Simulation summary

r2SCAN+rVV10 gives perovskite SrSnO3 ((001) film at -2% biaxial strain, space group P21/m, pseudocubic axes a ≤ b) (remark: this method missed its lab check; r2SCAN+rVV10 missed a lab check of how strain shifts anatase's soft mode) a frequency of the soft mode polarized along c of 148 cm^-1.

DD-PBE0 on HSE06 geometries predicts that a substitutional C impurity at the As site next to a missing As atom in zinc-blende GaAs in #216 (charge -1, spin 1/2, about C1 symmetry, nucleus: Ga with 3 As at 2.48 to 2.49 Å, with the most spin) (remark: this charge is never the stable one; the isotropic part lacks core polarization) has a gallium-69 contact hyperfine constant of 1821 MHz and a ⁶⁹Ga anisotropic hyperfine parameter b (A∥ = a + 2b) of 62.3 MHz.

r2SCAN+rVV10 predicts that a 2-atom Ru cluster on bare Si(100), with buckled dimers (p(2×2)) (lowest form found, including any reaction with the surface) (remark: this method missed its lab check; an atom lies within the surface; the lowest form lies wholly beneath the top layer; it reacts with the surface, and a lower structure may well be missing) has an energy per atom to break the cluster up completely into isolated adatoms on the surface of -0.78 eV, an excess energy per atom relative to the bulk metal of -0.03 eV and a per-atom atomization energy of the supported cluster, to free atoms and the bare surface of 6.70 eV.

HSE06 ΔSCF on r2SCAN+rVV10 geometries gives a surface F atom (bonded to Al; 0.1 Å below the adsorbate-free surface's top heavy atom; one of 6 alike) beside intact adsorbed SiMe3(NMe2) on AlN(0001), with three F for every four top Al atoms (coverage 1.00 per nm²) (remark: its lab check passed, but had no case like this; the slab has an unscreened polarization field; the slab's own field lowers the top's lines by roughly 0.55 eV against the substrate's; a bond of the surface opens) a BE(F 1s) relative to E_vac of the surface prior to adsorption (single-line experimental calibration) of 690.14 eV.